DFT (PBEsol) predicts that germanium(II) telluride (GeTe) [R3m] (polar rhombohedral structure, in biaxial tension in (11-20), equal strains in the plane, free along its normal) has a mean in-plane true stress σ∥ (biaxial ε = 0.8%) of 0.75 GPa, a mean in-plane true stress σ∥ (biaxial ε = 2%) of 1.71 GPa, a mean in-plane true stress σ∥ (biaxial ε = 4%) of 2.93 GPa and a mean in-plane true stress σ∥ (biaxial ε = 6%) of 3.83 GPa.